When an O atom (bonded to 1 Ga and 3 Zn at 1.84 to 2.49 Å) in amorphous In-Ga-Zn oxide (In:Ga:Zn = 2:1:1) (defect-free, quenched sample 3) is calculated with r2SCAN with semicore states (remark: such values missed their lab check; a learned potential made the glass), the NQCC C_Q for ¹⁷O is 4.34 MHz.
When a C atom (bonded to 3 H and Al; one of 2 alike) of intact adsorbed AlMe2Cl on AlN(0001) with 0.75 ML NH2 and 0.25 ML NH3 together capping every top Al atom (adsorbed at an areal density of 1.00/nm²) is calculated with r2SCAN+rVV10 (remark: the slab has an unscreened polarization field), the d_min(C–H) is 1.09 Å, the C-H bond length (max) is 1.10 Å, the interatomic distance between bonded C and Al atoms is 1.97 Å and the vertical distance above the highest heavy atom of the adsorbate-free surface is 2.8 Å.
We ran one-shot HSE06 on r2SCAN+rVV10 orbitals and geometries on a freestanding (001) film of orthorhombic TiO2 (brookite, space group Pbca) with a thickness of 6 cation layers (reference cell for hkl: 9.2 × 5.4 × 5.1 Å, O → NH substitutions per face: 2 per 50 Å²) (remark: not checked against measurements; these methods wrongly put other TiO2 phases below rutile) and found that its energy relative to the bulk rutile (P42/mnm) phase and free NH3 and H2O at 0 K is 373.4 meV per cation and its bulk energy of the corresponding polymorph with respect to rutile (P42/mnm) is -42.7 meV per cation.
When CHCHCHC adsorbed on the Ir(111) surface is calculated with rev-vdW-DF2 (remark: this method missed its lab check), the formation energy ΔEf with respect to gaseous CH4 and H2 is 3.54 eV.
We ran rev-vdW-DF2 on decomposition of adsorbed HCOOH to adsorbed HCO and adsorbed OH on Mo(110) with 7.1 preadsorbed F atoms per nm² (lateral cell area: 1.12 nm²) (remark: this method missed its lab check on clean surfaces' barriers; the barrier may be too high, as the path starts above the reactants' lowest state; the layer rearranges into a higher form than its reference, and a lower one may exist; any barrier to entering the layer is left out) and found that its transition-state energy referenced to the vapor-phase reactant is -0.88 eV.
When the coincidence interface of tetragonal MoSi2(110) with two sheets of graphene (4:13 surface unit cell match, twist angle 13.9°, graphene strain 2.1% and 1.8%) is calculated with r2SCAN+rVV10 (remark: not checked against measurements; an idealized interface; its electronic or magnetic state is unsure), the cleavage work within the MoSi2 film or substrate, leaving its interfacial layer attached is 4.67 J/m^2.
When an adsorbed O atom on Ru(0001) in the presence of preadsorbed ethylcyclopentadienyl (1.9 nm⁻²) (lateral cell area: 1.59 nm²) is calculated with RPBE//rev-vdW-DF2 (remark: the same calculation in rev-vdW-DF2 missed its lab check on clean surfaces; the clean surface's cell may differ in width), the change in adsorption energy relative to the clean surface (positive = weaker binding) is 0.43 eV.
When silicon atoms randomly occupying titanium lattice sites in titanium monocarbide [Fm-3m] (defect-to-lattice-site ratio 2.9:100, corresponding to 6% of the titanium positions) is calculated with PBEsol, the density of states at the Fermi level is 0.14 states/(eV atom).
We ran r2SCAN+rVV10 on Hf(NEtMe)4 adsorbed on Si(100)-(2×1), with one OH and one H on each dimer, and every OH on the same side of the row (molecular adsorbate, areal density 0.42 nm⁻²) (remark: at best metastable, as a reacted form is lower in r2SCAN+rVV10) and found that its surface deformation energy is 0.34 eV, its adsorbate deformation energy is 0.45 eV, its ΔE_int of the deformed adsorbate and slab is -1.85 eV and its adsorption energy contribution from nonlocal vdW correlation is -0.69 eV.
When gaseous NiCl2(cod) (name: dichloro(1,5-cyclooctadiene)nickel) is calculated with ωB97X-D3(BJ), the Ni Hirshfeld charge is 0.30 e, the partial charge per Cl atom (Hirshfeld) is -0.34 e, the Hirshfeld charge on the 1,5-cyclooctadiene ligand is 0.37 e, the Hirshfeld spin on Ni is 1.68, the spin population (Hirshfeld) of each chlorine atom is 0.09 and the Hirshfeld spin population on the 1,5-cyclooctadiene ligand is 0.13.
When Co(CO)(NO)(PH3)⁻(g) → Co(CO)(PH3)⁻(g) + NO(g) is calculated with ωB97M-V//ωB97X-D3(BJ) (remark: not checked against measurements; spin-contaminated; a ground state's spin is unsure; a structure keeps a stray imaginary mode), the dissociation energy at 0 K is 2.60 eV.
When HfCl4 adsorbed on a full inhibitor layer of 3-hexyne (bound by hexyne → C6H9* + ½ H2; 3.4 per nm²) on bare Co(0001) (1.47 nm² cell) is calculated with r2SCAN+rVV10 (remark: not checked against measurements), the molecular ΔE_ads (negative for binding) is -0.42 eV.
We ran r2SCAN-D4//ωB97X-D3(BJ) on the gas-phase dissociative electron attachment e⁻ + ScCl2(OEt) → ScCl2 + OEt⁻ (remark: not checked against measurements) and found that its thermochemical threshold Eth(0 K) is 3.48 eV.
We ran HSE06 ΔSCF on r2SCAN geometries on S on O's site next to a vacancy of Si in α-quartz SiO2 [P3221] (charge 0, atom: O with 1 S at 1.62 Å and 1 Si at 1.69 Å, 1.5 Å from the defect) (remark: such values missed their lab check) and found that its O 1s BE shift vs. pristine crystal is 0.95 eV.
We ran transition-state theory with Eckart tunneling on PBE0-D3(BJ)//ωB97X-D3(BJ) on the gas-phase abstraction pathway from Hf(CH3O)4 + H to Hf(CH3O)3(HCHO) + H2 (remark: not checked against measurements) and found that its log10 k at 100 °C (high-pressure limit, k in cm³ molecule⁻¹ s⁻¹) is -10.6, its log10 k at 200 °C (high-pressure limit, k in cm³ molecule⁻¹ s⁻¹) is -10.4, its log10 k at 300 °C (high-pressure limit, k in cm³ molecule⁻¹ s⁻¹) is -10.2 and its log10 k at 400 °C (high-pressure limit, k in cm³ molecule⁻¹ s⁻¹) is -10.0.
We ran one-shot HSE06 on r2SCAN+rVV10 orbitals and geometries on an m-ZrO2 (010) slab in vacuum (P21/c, 12 cation layers) (without adsorbed species) (remark: this method missed its lab check; the k-mesh can miss a band edge) and found that its IP (bulk VBM, average of both sides) is 8.79 eV.
We ran r2SCAN with half a core hole on an O atom (neighbours Ga at 1.85 Å (which has 4 O), In at 2.13 Å (5 O), In at 2.22 Å (6 O)) in amorphous InGaZnO4 (defect-free, quenched sample 1, rearranged to a lower form, 1 eV broadening, energy scale calibrated to ZnO's measured peak) (remark: not checked against measurements; a learned potential made the glass) and found that its O K-edge absorption intensity at the top of peak 1 of 3 (as a cross section) is 1.20 Mb, its O K-edge XAS intensity at the top of peak 2 of 3 (as a cross section) is 0.94 Mb and its peak absorption cross section σ_peak at the oxygen K edge (3rd peak out of 3) is 0.69 Mb.
When gaseous LaS⁺ (cation of: lanthanum monosulfide) is calculated with ωB97M-V//ωB97X-D3(BJ), the spin degeneracy of the electronic ground state is 1.
When nitrogen substituting for oxygen in amorphous gallium zinc oxide with Ga:Zn = 1:5 (O site with original O–Zn bond lengths of 1.85, 1.94, 2.02 and 2.44 Å, EF at the CBM, referenced to ½N2 and ½O2) is calculated with HSE06 (relaxed in HSE06) (remark: a learned potential made the glass; not checked against measurements, and a related check on crystals missed; one site in one model), the defect formation energy, q = +1 is 5.06 eV.
When (Ca, Ta) co-doped layered hexagonal GaN with 8.33% Ca and 4.17% Ta on the cation sites, layers held flat (zero stress, one Ga42Ca4Ta2N48 special quasirandom structure (SQS)) is calculated with r2SCAN+rVV10, the effective coordination number around Ga is 3.7, the d_mean(Ga), bond length is 1.961 Å, the effective coordination number around Ca is 4.7, the d_mean(Ca), bond length is 2.273 Å, the effective coordination number around Ta is 4.1 and the d_mean(Ta), bond length is 1.979 Å.
When H* on Rh(211) with 9.4 pre-adsorbed NH* per nm² (lateral cell area: 1.07 nm²) is calculated with optB88-vdW//rev-vdW-DF2 (remark: the same calculation in rev-vdW-DF2 missed its lab check on clean surfaces), the E_form (ref. H2(g)) is -0.31 eV and the change in adsorption energy relative to the clean surface (positive = weaker binding) is 0.21 eV.
When wurtzite GaN containing 50 at.% scandium relative to total cations ((0001) film, -1% biaxial strain, one Ga24Sc24N48 SQS) is calculated with PBEsol (remark: not checked against measurements), the longitudinal sound velocity v33^D is 6.55 km/s.
We ran r2SCAN on defect complex V_O + 2 H near the heterointerface of an amorphous SiO2 film on amorphous InGaZnO4 (in the amorphous InGaZnO4, 1.3 Å away from interface 1) (remark: one site in one model; a lower structure may be missing; the passivant doesn't stay bonded at the defect; includes a wider rearrangement of the stack; an unsure charge correction; not checked against measurements) and found that its energy required to remove 2 H as free atoms, with EF at the VBM of amorphous InGaZnO4 is 8.84 eV, its energy released on binding 2 free H atoms, for EF at mid-gap of amorphous InGaZnO4 is 7.33 eV and its total energy gain from adding 2 free H atoms, with the Fermi level at the bottom of the conduction band of amorphous InGaZnO4 is 5.82 eV.
When the I3 stacking fault, also called T2, on the (0001) plane in germanium [P63/mmc] is calculated with LDA on r2SCAN geometries (remark: not checked against measurements), the fault energy per unit area is -85.1 mJ/m².
When a single H2O inserted into amorphous In-Ga-Zn oxide (1:3:2 cation ratio) as an intact molecule or an OH pair (mean across sites adjacent to voids) is calculated with DD-PBE0 (remark: a learned potential made the glass; not checked against measurements, and a related check on crystals missed), the E(2 OH) − E(intact molecule) is -0.50 eV.
When L12 Mg3In [Pm-3m] is calculated with LAK (remark: not checked against measurements), the total Fermi surface area, summed over both spins is 31.9 Å⁻², the average Fermi velocity is 12.4 ×10⁵ m/s and the density of states at the Fermi level is 0.368 states/(eV atom).
When a Si dangling bond (backed by one Ge, one O and one Si) with added O near the interface of HfO2/SiO2 on Si0.75Ge0.25(001) strained to Si (0.6 Å into the Si0.75Ge0.25 from interface 1, the upper (001) face of Si0.75Ge0.25 against SiO2) is calculated with HSE06 (remark: one site in one model; one charge is only metastable; a lower structure may be missing; the passivant also bonds to other atoms; the defect moves or rebonds away from this site; this method missed its lab check), the thermodynamic charge-state transition energy (+1/0) from the valence band top of Si0.75Ge0.25 is 1.06 eV.
We ran HSE06-D3(BJ)//r2SCAN+rVV10 on the reaction O-H* + O-MoO2Cl* → (O)2MoO2* + HCl (later ligand exchange; following O-H* + MoO2Cl2 → O-MoO2Cl* + HCl; the grafted Mo is bonded to two O of the surface) on monoclinic HfO2(-111) with hydroxyl coverages of 2.3 OH/nm² (terminal) and 2.3 OH/nm² (bridging) (lateral cell area of 1.31 nm²) (remark: not checked against measurements) and found that its E_rxn to fully separated products is 1.76 eV, its reaction energy to separated products at the most favourable site found is 1.63 eV and its ΔEr to the adsorbed product state, prior to desorption is 2.91 eV.
We ran B2GP-PLYP-D3(BJ)//ωB97X-D3(BJ) on the gas-phase electron-impact dissociative ionization Ni(PH3) + e⁻ → PH3⁺ + Ni + 2e⁻ (remark: not checked against measurements; the double hybrid and the other functionals disagree) and found that its thermochemical threshold Eth(0 K) is 11.72 eV.
We ran a mean-field microkinetic model on r2SCAN+rVV10//rev-vdW-DF2 (worse than guessing on published processes) on the thermal ALD recipe for CoAl that doses Co(acac)2 first, Al(CH3)2Cl second and H2 last onto (110)-oriented, Al/Co-terminated CoAl (doses: 10 Pa for 2 s then 100 Pa for 10 s then 100 Pa for 10 s, with 5 s purges, acac: acetylacetonate) (remark: this model missed its lab check; the model has no sink for the precursor's carbon, so any that stays limits growth; the precursor may be bound too weakly, as this method favours another spin; the slab's lower magnetic state isn't used; no growth of CoAl, with solid Al2O3 favoured; that may be false, as this functional puts deposition too far uphill) and found that its net Al loading per cycle at T = 200 °C is 0.00 atoms/nm² and its net Co loading per cycle at T = 200 °C is 0.00 atoms/nm².
When the gas-phase reaction SnHEt3 → SnEt3 + H is calculated with PBE0-D3(BJ), the r(Sn-H), leaving ligand, reactant geometry is 1.725 Å, the total WMBO to the leaving ligand is 0.92, the compliance-based force constant of the bond that breaks is 204 N/m, the Bader charge of the leaving ligand in the reactant is -0.39 e and the De to unrelaxed fragments is 321 kJ/mol.
When a Ga atom (neighbours O at 1.89, 1.89, 1.99 and 2.02 Å; H at 1.71 Å; nearest metal In at 3.01 Å; 1.71 Å from the defect) at an O vacancy holding one H (charge +1; as H on metal; the missing O was bonded to 1 Ga and 2 Zn; nearest metals Ga at 1.8 Å, Zn at 2.0 Å, Zn at 2.3 Å, Zn at 2.9 Å and Zn at 3.2 Å) in amorphous In-Ga-Zn oxide (In:Ga:Zn = 5:1:3) is calculated with r2SCAN (remark: not checked against measurements; a learned potential made the glass; without the cell's charged background, about 0.2 eV higher per unit of positive charge; with the core hole its sign may differ), the Ga 1s binding energy shift without final-state effects, relative to the Ga average in the defect-free film is 0.83 eV and the initial-state contribution to the Ga 1s binding energy shift, referenced to the same atom with no defect present is 0.59 eV.